DFT-PBEsol gives HfZrO4 (space group P21) (-1.2% biaxial strain in the (001) plane) an E_strain of 4.338 meV atom⁻¹ and an average in-plane normal stress (+ tensile, − compressive) of -4.931 GPa.
DFT (r2SCAN) gives Tl3AsSe3 (space group R3m) a melting point of 593.1 K. Experimentally, Tl3AsSe3 (R3m) has a melting point of 584 K.
DFT-PBE gives Mg2CdZnO4 (space group P3m1) (P3m1 atomic arrangement with 20% mixed pairs) a calculated bandgap of 0.76 eV.
PBE0 gives In2GaAlO6 (space group R3) (pressurized to 7.5 GPa) a calculated smallest valence-to-conduction band gap at the same k-point of 4.572 eV.